Computed values

Within revPBE, a neutral Al-site vacancy (VAl) in B3 AlP (54-atom host supercell, P-rich regime) (remark: doubtful: it includes the strain energy of another functional's geometry) is found to have a defect formation enthalpy ΔHf of 3.6 eV.

Within DFT (PBE), a neutral Ga interstitial (Ga_i) in ordered In0.5Ga0.5AlSe3 [P1, No. 1] (vs. pure elements, 30 atoms/cell) (remark: doubtful: it includes the strain energy of another functional's geometry) is found to have a defect formation enthalpy ΔHf of 1.2 eV.